Calculated properties

Al5Se8 in F-43m, cubic, (001) slab, 15.6 Å film by TM -> density of states within about 0.2 eV of the Fermi level 0.334 states/eV per atom
La2AuAl6Ge4 in R-3m, rhombohedral, (10-11) slab, 11.0 Å film by DFT (r2SCAN) (remark: doubtful) -> density of states within about 0.2 eV of the Fermi level 0.336 states/eV per atom